GGA-PBE predicts that the (10-10) face of Zr2CN [R-3m] (4.7 Å film) has a mean distance to the nearest neighbour of 2.117 Å, a distance between the film's outermost nuclei of 4.719 Å and a shortest distance between two atoms of 2.013 Å. GGA-PBE gives the (11-20) face of ordered InP0.5Sb0.5 [R3m] (8.9 Å film) a surface energy of 0.4 J/m². r2SCAN+D3(BJ)-ATM+SOC predicts that the (110) surface of Mo [Im-3m] (8.9 Å film) has a density of states within about 0.2 eV of the Fermi level of 0.853 states/eV per atom. GGA-PBEsol gives the (10-10) face of Al5GaN6 [P31m] (14.1 Å film) an electron affinity of 2.9 eV. PET-MAD-S 1.6 (machine-learned potential) gives the (110) face of TiVSi4 [F222] (4.1 Å film) a surface energy of 2.0 J/m². When CaPd2 (Fd-3m) is measured, a = 7.65 Å (MgCu2 type). GGA-PBEsol predicts that C15 CaPd2 has a lattice constant a of 7.607 Å. GGA-PBE predicts that 2H-AgCoO2 [P63/mmc] has a calculated band gap of 0.3 eV. HSE06@PBE gives lead-site aluminum (Al_Pb) in a sheet of PbO (25% Al) (remark: doubtful) an electron affinity of 1.9 eV.